Simulation summary

Task: estimate the r2SCAN+rVV10 result for the etch step (*O)3Zr(OH) + HF(g) + H2O(g) → (*O)3ZrF + H2O(g) + H2O(g) (HF replacing OH, with H2O as the proton's relay; Zr in place of the reacting Si atom) on hydroxylated (101) face of α-cristobalite (SiO2) bearing 4.9 Q³ silanols per nm² (A_cell = 1.63 nm²) (remark: not checked against measurements; a lower adsorbed state, with the proton already passed, may exist).
Answer: total binding energy of the two coadsorbed reactants relative to the free molecules and surface (negative if bound) -1.45 eV